Simulation summary

PBEsol predicts that Mn<sub>2</sub>V<sub>3</sub>Pt<sub>2</sub>Ni<sub>3</sub> (P4/mmm) (remark: without LO-TO splitting) has a top zone-centre optical mode of 281 cm⁻¹. PET-MAD-S 1.6 (machine-learned potential) predicts that BaPAs (P21/m) (remark: without LO-TO splitting) has a top zone-centre optical mode of 375 cm⁻¹. PET-OMat-S (machine-learned potential) predicts that V<sub>5</sub>CoSi<sub>2</sub> (P-4m2) (remark: without LO-TO splitting) has a top zone-centre optical mode of 380 cm⁻¹. MACE-MPA-0 (machine-learned potential) predicts that Ru<sub>7</sub>Ir (P-6m2) (remark: without LO-TO splitting) has a top zone-centre optical mode of 216 cm⁻¹.